Calculated properties

PbCuNi2 (P3m1)
functional: r²SCAN
density of states within about 0.4 eV of the Fermi energy: 0.576 states/eV per atom